First-principles data

According to transition-state theory on r2SCAN+rVV10 (no better than guessing on published processes), the initial uptake of (cyclopentadienyl)tris(dimethylamido)hafnium after the inhibitor benzotriazole (100 Pa; a full layer wherever it stays) on bare W(110) versus amorphous SiO2 with 4.1 OH per nm² (precursor at 10 Pa) (remark: this method missed its lab check on sticking probabilities; first steps on ideal surfaces, not a film's selectivity; one patch of a glass that a learned potential made; the slab has a lower form; this approach missed its lab check on selectivity; uptake on SiO2 is rough; uptake on W(110) is rough) has a log10 of the uptake selectivity for W(110) over SiO2 (ratio of rates) at 150 °C of -9.0, a log10 of the uptake selectivity for W(110) over SiO2 (ratio of rates) at 250 °C of -7.0 and a log10 of the uptake selectivity for W(110) over SiO2 (ratio of rates) at 350 °C of -6.5.